Calculated properties

Rh(PF3)2 adsorbed on Rh(100) by r2SCAN+rVV10//rev-vdW-DF2 (remark: the same calculation in rev-vdW-DF2 missed its lab check; a ligand is bound by another atom than usual) -> ΔE_form (ref. Rh(s), HF(g), PH3(g), H2(g)) -6.47 eV